HISS run on Rb3TiCl6 (space group R-3) finished: net magnetization = 0.1 μB per atom
GGA-PBEsol run on CsNaTe (space group P4/nmm), (100) surface, 13.1 Å thick film finished: conduction band minimum below the vacuum level = 2.0 eV
HSE run on KCrS2 (potassium chromium disulfide) (space group P-3m1), (10-10) surface, 9.3 Å thick film finished: ionization potential = 4.9 eV
GGA-PBEsol run on TaCrGe (space group P-62m), (10-10) surface, 11.6 Å thick film finished: DOS within ~0.2 eV of E_F = 0.624 states/eV per atom, spin polarisation near the Fermi level = -9.30 %, largest on-site spin moment = 1.945 μB
r²SCAN-L run on ScBiS2 (space group C2/c) finished: DOS within ~0.4 eV of E_F = 0.132 states/eV per atom
r²SCAN+rVV10 run on HfNiSi2 (space group P4/nmm), Au atom occupying a Ni lattice site, on 1 of 8 sublattice sites (remark: doubtful: it includes the strain energy of another functional's geometry) finished: substitution energy = 1.6 eV
GGA-PBEsol run on Co2Ni3Cu2 (space group I4mm), (100) surface, 3.7 Å film finished: DOS within ~0.2 eV of E_F = 1.157 states/eV per atom, spin polarisation near the Fermi level = -72.35 %, largest on-site spin moment = 1.953 μB
PET-MAD-S 1.6+D3(BJ) (machine-learned potential) run on Ba2SeH2 (space group I4/mmm) finished: Hill-averaged shear modulus G_H = 22.04 GPa, Young's modulus (Voigt–Reuss–Hill average) = 54.79 GPa, VRH Poisson's ratio = 0.243, longitudinal sound speed in the polycrystalline material = 3.607 km s⁻¹, S-wave velocity of the polycrystalline material = 2.103 km s⁻¹, Θ_D (elastic) = 241.8 K